Calculated properties

r2SCAN gives ordered PtI0.5Br1.5 (space group P1) ((001) plane strained biaxially by -1%) a lattice parameter a of 6.286 angstrom, a cell length b of 6.673 angstrom, a unit cell dimension c of 8.880 angstrom, a ρ of 6.907 g/cm3, a mean NN distance of 2.471 angstrom and a min. I–1NN distance of 2.567 angstrom.